Calculated properties

With SevenNet-0 (machine-learned potential), we obtain for ScRuGe₂ (Fm3̄m, no. 225) an elastic constant C11 of 147.5 GPa, an elastic constant C12 of 145.3 GPa and an elastic constant C44 of -22.47 GPa. With LAK, we obtain for HfGe5N8 (I-4) a calculated E_gap of 2.25 eV. With r2SCAN meta-GGA, we obtain for In₅AlP₆ (P4̄m2, no. 115) (under 6 GPa) a conduction-band effective mass of 0.33 m₀. With DFT (PBE), we obtain for PtSn4 (Ccce) a DOS within ~0.2 eV of EF of 0.336 states/eV per atom. With DFT (PBE), we obtain for tetragonal ZrO₂ a calculated min. direct gap of 4.139 eV. In the lab, ZrO2 (tetragonal, P42/nmc) shows a smallest direct gap of 5.87 eV (film, nanostructure, 5 nm layers in Al2O3 nanolaminate, Al2O3 absorption subtracted, optical transmission and reflection). With DFT-LDA, we obtain for MoTaS2Se2 (P3m1) a mean atomic volume of 18.8 Å³/atom. With DFT (PBE), we obtain for ZnTe (F-43m) a calculated E_gap of 1.06 eV. Experiment gives it a band gap of 2.28 eV (298 K). Calculations on TiMo₃Se₈ (Imm2, no. 44) with GFN1-xTB (tight binding) (remark: doubtful: it relaxed to a cell whose proportions differ from the given one's by over 8%) yield a DOS within ~0.4 eV of EF of 0.492 states/eV per atom.